TlAlIn₆La₈ (Fmm2, no. 42) was studied in PBEsol, where its mass per unit volume equals 6.741 g cm⁻³, its average nearest-neighbor distance ⟨d_NN⟩ equals 3.093 Å, its unit-cell parameter a equals 8.981 Å, its b equals 9.398 Å, its c-axis length equals 23.72 Å and its avg. NN distance at the In site (2 neighbors) equals 2.888 Å. Pd₅YSe (P4/mmm, no. 123) (+3% [001] uniaxial strain, lateral dimensions fixed) was studied in r2SCAN (remark: doubtful: the k-mesh, or the interpolation on it, may be too coarse), where its mean density of states in a window of roughly ±0.2 eV centred on E_F equals 0.498 states/eV per atom. PtReSe₂Te₂ (P-3m1, no. 164) was studied in r2SCAN (remark: doubtful: it includes the strain energy of another functional's geometry), where its formation energy from the elements equals -0.10 eV/atom. AlHg₂AgS₄ (I-42m, no. 121) was studied in PET-OMat-S (machine-learned potential) (remark: without LO-TO splitting), where its highest Γ-point phonon frequency equals 401 1/cm. Within r2SCAN, Ti2Cr2AlC3 (P63/mmc) (remark: doubtful: it includes the strain energy of another functional's geometry) is found to have a formation energy from the elements of -0.58 eV/atom. Within PBEsol, CsHBr₂ (I4/mcm, no. 140) (+2.25% shear deformation between [110] and [001]) (remark: doubtful) is found to have a directionally averaged hole effective mass (harmonic mean) of 1.101 m_e. Within MN12-SX, A15 Mo3Al (Pm-3n) (+2% uniaxial strain along [111]) is found to have a mean density of states in a window of roughly ±0.2 eV centred on E_F of 0.366 states/eV per atom. MnSe (P63/mmc) (spins up-up-down-down) was studied in LDA, where its mean density of states in a window of roughly ±0.4 eV centred on E_F equals 0.974 states/eV per atom, its max. atomic spin moment m_s equals 2.816 μB and its relative total energy (ferromagnetic start = 0) equals -27.71 meV per Mn atom.